DFT results

crystal & symmetry & method & result \\
\hline
GeSi6C7 & R3m & DFT (PBEsol) & volumetric mass density 3.651 g/cm^3; ⟨dNN⟩ 1.891 Å; cell length a 3.102 Å; lattice parameter c 53.26 Å; ⟨d⟩ from the Ge site to its 4 NNs 1.941 Å \\
SnZrSr₂O₆ & P4/mmm, tetragonal & DFT (PBEsol) & volumetric mass density 5.837 g/cm^3; ⟨dNN⟩ 2.202 Å; cell length a 4.102 Å; lattice parameter c 8.135 Å; ⟨d⟩ from the Sn site to its 6 NNs 2.038 Å \\
Mg2Cd3Te5 & Imm2 & DFT (PBEsol) & volumetric mass density 5.056 g/cm^3; ⟨dNN⟩ 2.789 Å; cell length a 4.573 Å; b-axis length 22.84 Å; lattice parameter c 6.440 Å; ⟨d⟩ from the Cd site to its 4 NNs 2.803 Å \\
W2CoAg & Pmmm & DFT (PBE) & volumetric mass density 14.86 g/cm^3; ⟨dNN⟩ 2.619 Å; cell length a 2.720 Å; b-axis length 3.967 Å; lattice parameter c 5.535 Å; ⟨d⟩ from the W site to its 11 NNs 2.743 Å \\